wurtzite gallium nitride, Na substituting for Ga, charge +1, C3v symmetry, local vibrational mode: the highest of 3, 2-fold degenerate, in a phonon gap
functional: HSE06 at r2SCAN's lattice
remark: its lab check passed, but had no case like this; the ground state's spin is unsure
ν_harm: 471 1/cm

reaction CH3OH* → CH3* + OH* on Ir(211) precovered with 1.6 (MeCp) per nm², 1.82 nm² surface supercell
functional: rev-vdW-DF2
remark: a lower path, on which other bonds change too, may exist
transition-state C–O bond length for the bond being broken: 1.85 Å
absolute value of the transition-state imaginary frequency, frozen slab: 595 1/cm
net Bader charge of the adsorbate at the transition state: -0.12 e
ZPE correction to the forward barrier: -0.12 eV

the reaction TaH2Cp2* → TaHCp2* + H* on N-terminated ε-TaN(10-11)
functional: rev-vdW-DF2
transition-state Ta–H bond length for the bond being broken: 2.47 Å
absolute value of the transition-state imaginary frequency, frozen slab: 750 1/cm
net Bader charge of the adsorbate at the transition state: -0.94 e
ZPE correction to the forward barrier: -0.12 eV

NiSi [Pnma], randomly placed Rh atoms on Ni sites, 3.1 per 100 lattice sites, or 6% of the Ni sites
functional: r2SCAN on PBEsol geometries
estimated relative weight of Ni states in the Fermi-level PDOS: 77 %
estimated relative weight of Si states in the Fermi-level PDOS: 19 %
estimated relative weight of Rh states in the Fermi-level PDOS: 5 %

gaseous TiMeF, name: fluoro(methyl)titanium
functional: binary-encounter-Bethe (BEB) theory on G0W0 levels//ωB97X-D3(BJ)
remark: not checked against measurements
k_ion (Maxwellian electrons, kBT = 2 eV): 4.7e-16 m³/s
k_ion (Maxwellian electrons, kBT = 3 eV): 2.8e-15 m³/s
k_ion (Maxwellian electrons, kBT = 5 eV): 1.5e-14 m³/s
k_ion (Maxwellian electrons, kBT = 10 eV): 6.7e-14 m³/s

a 5-layer stack of H-MoTe2 in AbA CaC BcB CaC AbA stacking, sites lettered from the bottom, anions in capitals
functional: rev-vdW-DF2 with spin-orbit coupling
remark: not checked against measurements
Ev(K) vs. top-surface vacuum level: -4.956 eV
VBM weight on layer 1 from the bottom: 49 %
VBM weight on layer 2 from the bottom: 1 %
VBM weight on layer 3 from the bottom: 0.00 %
VBM weight on layer 4 from the bottom: 1 %
VBM weight on layer 5 from the bottom: 49 %

niobium trialuminide (NbAl₃) [I4/mmm], vacancy-mediated Cd diffusion, substitutional on the Al site, paired with V_Al
functional: RPBE on r2SCAN geometries
remark: not checked against measurements; activation energies built on it missed their lab check
Em in the (001) plane: 0.86 eV
upper bound on the barrier to 3D long-range migration, Em: 1.28 eV
maximum saddle-point energy of the dopant-moving jumps, with the lowest dopant–vacancy pair as zero: 0.86 eV

reactant-side complex in the gas-phase protolytic ligand exchange Al(CH₃)₂Cl + (CH₃)₂NNH₂ → Al(CH₃N(CH₃)NH)(CH₃)Cl + CH₄, spin multiplicity 1
functional: ωB97X-D3(BJ)
hydrogen–carbon distance for the bond that the reaction forms: 2.91 Å
Mayer bond index of the H-C bond that the reaction creates: 0.00